Calculated properties

Task: estimate the HISS result for V_O with 2 added H near the m-HfO<sub>2</sub>(001)/a-SiO<sub>2</sub> interface (d = 5.9 Å from interface 1 into m-HfO<sub>2</sub>) (remark: one site in one model; its depth differs with its charge; the same calculation in HSE06 missed its lab check).
Answer: transition level above valence band of monoclinic HfO2 (+2/0) 4.78 eV and transition level above valence band of monoclinic HfO2 (0/-2) 6.00 eV